Simulation summary

LAK on r²SCAN geometries predicts that a Zn atom (neighbours O at 1.92, 2.00 and 2.08 Å; H at 1.69 Å; nearest metal Ga at 2.99 Å; 1.69 Å from the defect) at an O vacancy holding two H (charge 0; as two H on metals; the missing O was bonded to 1 Ga and 2 Zn; nearest metals Zn at 1.5 Å, Zn at 2.7 Å, Zn at 2.8 Å, Zn at 3.5 Å and Ga at 3.5 Å) in non-crystalline InGaZnO₄ (remark: such values missed their lab check; a learned potential made the glass; the structure isn't a minimum in HSE06; includes a lasting rearrangement of the glass) has a ⁶⁷Zn NQCC (C_Q) of 20.4 MHz and an asymmetry parameter η of the electric field gradient tensor of 0.55.